According to transition-state theory on rev-vdW-DF2//r2SCAN+rVV10, the reaction [C5H6O2]H* + HfCp(NMe2)3 → [C5H6O2]Hf(C5H5)(NMe2)2* + HNMe2 (HfCp(NMe2)3 = (cyclopentadienyl)tris(dimethylamido)hafnium) at a full inhibitor layer of acetylacetone (enol) (bound by Hacac → C5H7O2* + ½ H2; 2.5 per nm²) on clean ruthenium (0001) surface (in-plane cell area 1.57 nm², pressure of the gas 10 Pa) (remark: not checked against measurements; with estimated vibrations) has an Ea(from adsorbed state, 250 °C) in the Arrhenius rate law of 0.61 eV, a log10 of the first-order rate constant for reaction of the adsorbed species, in s⁻¹, at 250 °C of 2.5, a log10(k_−1/s⁻¹) for the reverse step at 250 °C of 6.6 and a log10 of the reaction probability per surface collision at 250 °C of -9.4.
At the transition-state theory on r2SCAN+rVV10 level, the reaction O-H* + Hf(NEtMe)4 → O-Hf(NEtMe)3* + HNEtMe (Hf(NEtMe)4 = tetrakis(ethylmethylamido)hafnium) on wurtzite CoO(0001) with 5.7 bridging OH per nm² (a model of cobalt's native oxide) (1.40 nm² cell, gas at 10 Pa) (remark: this method missed its lab check on sticking probabilities; includes a rearrangement of the surface) shows an Ea(from adsorbed state, 250 °C) in the Arrhenius rate law of 0.15 eV, a log10 of the first-order pre-exponential factor for reaction of the adsorbed species in s⁻¹ at 250 °C of 13.6 and a log10 of the first-order rate constant for reaction of the adsorbed species, in s⁻¹, at 250 °C of 12.1.
According to transition-state theory on rev-vdW-DF2//r2SCAN+rVV10, the reaction Hf(NMe2)4 → Hf(NMe2)3* + NMe2* (Hf(NMe2)4 = tetrakis(dimethylamido)hafnium) at a full inhibitor layer of aniline (bound by aniline → C6H6N* + ½ H2; 2.0 per nm²), less one molecule per cell, on clean cobalt (0001) surface (in-plane cell area 1.47 nm², pressure of the gas 10 Pa) (remark: not checked against measurements; from a constrained structure, not a true saddle; the top may be a constrained point on the way into the layer; with estimated vibrations) has an Ea(from adsorbed state, 250 °C) in the Arrhenius rate law of 0.13 eV, a log10 of the first-order rate constant for reaction of the adsorbed species, in s⁻¹, at 250 °C of 10.8, a log10(k_−1/s⁻¹) for the reverse step at 250 °C of 8.7 and a log10 of the gross forward rate per site in s⁻¹ at 250 °C, not corrected for the reverse reaction of 3.9.
At the transition-state theory on rev-vdW-DF2//r2SCAN+rVV10 level, the reaction O-H* + MoO2Cl2 → O-MoO2Cl* + HCl at a full inhibitor layer of bis(dimethylamino)dimethylsilane (bound by SiMe2(NMe2)2 + H* → SiC4H12N* + C2H7N; 2.3 per nm²) on hydroxylated monoclinic ZrO₂(1̄11) with 4.5 bridging OH nm⁻² (in-plane cell area 1.33 nm², pressure of the gas 10 Pa) (remark: not checked against measurements; an unconfirmed saddle; the reference layer relaxed to a lower form; with estimated vibrations) shows an Ea(from adsorbed state, 400 °C) in the Arrhenius rate law of 1.99 eV, a log10 of the first-order rate constant for reaction of the adsorbed species, in s⁻¹, at 400 °C of -3.9 and a log10 of the reaction probability per surface collision at 400 °C of -19.3.
According to transition-state theory on optB88-vdW//r2SCAN+rVV10, the reaction O-H* + Mo(MeCp)(CO)2(NO) → O-Mo(CO)2(NO)* + MeCpH (Mo(MeCp)(CO)2(NO) = dicarbonyl(methylcyclopentadienyl)(nitrosyl)molybdenum) on amorphous SiO₂ surface bearing 4.1 OH groups per nm² (in-plane cell area 1.45 nm², pressure of the gas 10 Pa) (remark: r2SCAN+rVV10 missed its lab check on sticking probabilities; one patch of a glass that a learned potential made; the slab has a lower form) has an Ea(from adsorbed state, 250 °C) in the Arrhenius rate law of 1.81 eV, a log10 of the first-order rate constant for reaction of the adsorbed species, in s⁻¹, at 250 °C of -3.2, a log10(k_−1/s⁻¹) for the reverse step at 250 °C of 2.9 and a log10 of the reaction probability per surface collision at 250 °C of -9.9.
At the transition-state theory on optB88-vdW//r2SCAN+rVV10 level, the reaction MoO2Cl2 → MoO2Cl* + Cl* at a full inhibitor layer of diethyl sulfide (bound by Et2S → C2H5S* + C2H5*; 2.2 per nm²), less one molecule per cell, on clean TiN(100) (in-plane cell area 1.78 nm², pressure of the gas 10 Pa) (remark: not checked against measurements; from a constrained structure, not a true saddle; with estimated vibrations) shows an Ea(from adsorbed state, 400 °C) in the Arrhenius rate law of 1.24 eV, a log10 of the first-order rate constant for reaction of the adsorbed species, in s⁻¹, at 400 °C of 4.0, a log10(k_−1/s⁻¹) for the reverse step at 400 °C of 7.2 and a log10 of the gross forward rate per site in s⁻¹ at 400 °C, not corrected for the reverse reaction of 3.8.
At the transition-state theory on r2SCAN+rVV10 level, the reaction C4H9* + H2O → C4H10 + OH* at a full inhibitor layer of butanethiol (bound by BuSH → C4H9* + S* + ½ H2; 2.7 per nm²) on clean tungsten (110) surface (in-plane cell area 1.48 nm², pressure of the gas 10 Pa) (remark: this method missed its lab check on layers' densities and losses; includes a rearrangement of the surface) shows an Ea(from adsorbed state, 250 °C) in the Arrhenius rate law of 0.86 eV, a log10 of the first-order pre-exponential factor for reaction of the adsorbed species in s⁻¹ at 250 °C of 12.8 and a log10 of the first-order rate constant for reaction of the adsorbed species, in s⁻¹, at 250 °C of 4.5.
According to transition-state theory on optB88-vdW//r2SCAN+rVV10, the reaction N-H* + Hf(NMe2)4 → N-Hf(NMe2)3* + HNMe2 (Hf(NMe2)4 = tetrakis(dimethylamido)hafnium) at a full inhibitor layer of acetylacetone (enol) (bound by Hacac + NH2* → C5H7O2* + NH3; 3.4 per nm²), less one molecule per cell, on amorphous Si3N4 with 4.3 NH2 and 4.3 NH per nm² (1.16 nm² cell, gas at 10 Pa) (remark: not checked against measurements; its edge-sharing tetrahedra may be unusually reactive; one patch of a glass that a learned potential made; the slab has a lower form; with estimated vibrations) has an Ea(from adsorbed state, 250 °C) in the Arrhenius rate law of 2.19 eV, a log10 of the first-order rate constant for reaction of the adsorbed species, in s⁻¹, at 250 °C of -8.0, a log10(k_−1/s⁻¹) for the reverse step at 250 °C of 9.6 and a log10 of the reaction probability per surface collision at 250 °C of -20.4.
According to transition-state theory on HSE06-D3(BJ)//r2SCAN+rVV10, the reaction aniline → NHPh* + H* (by N-H scission, opening one of the surface's Si-Si bonds) on dimerized Si(100)-(2×1) surface saturated with one H atom per dimer atom (in-plane cell area 1.18 nm², pressure of the gas 10 Pa) (remark: r2SCAN+rVV10 missed its lab check on sticking probabilities; the saddle covers only part of the step) has an Ea(from adsorbed state, 250 °C) in the Arrhenius rate law of 1.02 eV, a log10 of the first-order rate constant for reaction of the adsorbed species, in s⁻¹, at 250 °C of 1.4, a log10(k_−1/s⁻¹) for the reverse step at 250 °C of 0.2 and a log10 of the gross forward rate per site in s⁻¹ at 250 °C, not corrected for the reverse reaction of -6.8.
At the transition-state theory on HSE06-D3(BJ)//r2SCAN+rVV10 level, the reaction O-H* + HfCp2Cl2 → O-Hf(C5H5)2Cl* + HCl (HfCp2Cl2 = dichlorobis(cyclopentadienyl)hafnium) at a full inhibitor layer of (dimethylamino)trimethylsilane (bound by SiMe3(NMe2) + H* → SiC3H9* + C2H7N; 2.5 per nm²), less one molecule per cell, on amorphous HfO₂ surface bearing 6.7 OH groups per nm² (in-plane cell area 1.19 nm², pressure of the gas 10 Pa) (remark: not checked against measurements; from a constrained structure, not a true saddle; one patch of a glass that a learned potential made; with estimated vibrations) shows an Ea(from adsorbed state, 250 °C) in the Arrhenius rate law of 1.47 eV, a log10 of the first-order rate constant for reaction of the adsorbed species, in s⁻¹, at 250 °C of -0.8 and a log10 of the reaction probability per surface collision at 250 °C of -6.7.
According to transition-state theory on r2SCAN+rVV10, the reaction Mo(PhEt)2 → C16H19Mo* + H* (by C-H scission; Mo(PhEt)2 = bis(ethylbenzene)molybdenum) at a full inhibitor layer of ethanol (bound by EtOH → C2H5O* + ½ H2; 5.9 per nm²) on bare Mo(110) (1.54 nm² cell, gas at 10 Pa) (remark: not checked against measurements; an unconfirmed saddle; with estimated vibrations) has an Ea(from adsorbed state, 250 °C) in the Arrhenius rate law of 0.78 eV, a log10 of the first-order pre-exponential factor for reaction of the adsorbed species in s⁻¹ at 250 °C of 12.5, a log10 of the first-order rate constant for reaction of the adsorbed species, in s⁻¹, at 250 °C of 4.9, a log10(k_−1/s⁻¹) for the reverse step at 250 °C of 3.0 and a log10 of the reaction probability per surface collision at 250 °C of -9.8.
According to transition-state theory on rev-vdW-DF2//r2SCAN+rVV10, the reaction O-H* + InMe3 → O-InMe2* + CH4 (InMe3 = trimethylindium) on amorphous Al₂O₃ surface bearing 7.2 OH groups per nm² (in-plane cell area 1.11 nm², pressure of the gas 10 Pa) (remark: this method missed its lab check on sticking probabilities; includes a surface proton's move; one patch of a glass that a learned potential made; the slab has a lower form; with estimated vibrations) has an Ea(from adsorbed state, 250 °C) in the Arrhenius rate law of 0.23 eV and a log10 of the first-order rate constant for reaction of the adsorbed species, in s⁻¹, at 250 °C of 10.8.